Computed values

N on O's site with added H near the interface of amorphous Al2O3 on amorphous In3GaZn2O8, 0.1 Å into the amorphous In3GaZn2O8 from interface 1 by HSE06 (remark: one site in one model; the passivant doesn't stay bonded at the defect; includes a wider rearrangement of the stack; an unsure charge correction; its depth differs with its charge; this method missed its lab check) → ε(+6/+5) − E_VBM, a-In₃GaZn₂O₈ 1.06 eV
the reaction AlH3(N(CH3)3)* → AlH3* + N(CH3)3* on Mo(110) precovered with 2.3 acac per nm², 1.75 nm² cell, acac: acetylacetonate by harmonic transition-state theory on RPBE//rev-vdW-DF2 (remark: it may split as it lands; the layer has a lower arrangement that the search missed; only an estimate, as no saddle converged; may be too fast, as any rise to the separated fragments isn't counted) → log10 of the forward rate coefficient in s⁻¹ at 200 °C 7.7, log10 of the forward rate coefficient in s⁻¹ at 300 °C 8.9, log10 of the forward rate coefficient in s⁻¹ at 400 °C 9.7